Simulation summary

P42/nmc-phase Hf$_{0.5}$Zr$_{0.5}$O$_{2}$ whose cation sites are 18.8% In and whose O sites are 4.69% vacant, the vacancies compensating the dopant (cell and ions relaxed to zero stress, single Hf$_{13}$Zr$_{13}$In$_{6}$O$_{61}$ SQS cell) was studied in r2SCAN meta-GGA (remark: the same calculation in r2SCAN+rVV10 missed its lab check; the polar phase is strongly distorted; a more distorted form of the stress-free polar phase is lower; the tetragonal cell is distorted, and is tetragonal only on average; nearer to cubic than to tetragonal), where its energy relative to the polar Pca21 phase equals -39.9 meV per formula unit.

the formation of surface-bound Al(CH$_{3}$CH(CH$_{2}$)CH$_{3}$) and CH$_{3}$CH(CH$_{2}$)CH$_{3}$ fragments from adsorbed Al(CH$_{3}$CH(CH$_{2}$)CH$_{3}$)2 on the (110) face of CoAl terminated by aluminum and cobalt was studied in harmonic transition-state theory on optB88-vdW//rev-vdW-DF2 (remark: the same calculation in rev-vdW-DF2 missed its lab check on barriers), where its log10 of the forward rate constant in s⁻¹ (200 °C) equals 9.0, its log10 of the forward rate constant in s⁻¹ (300 °C) equals 9.7, its log10 of the forward rate constant in s⁻¹ (400 °C) equals 10.2 and its log10 of the backward rate constant in s⁻¹ (300 °C, per site at unit coverages) equals 8.0.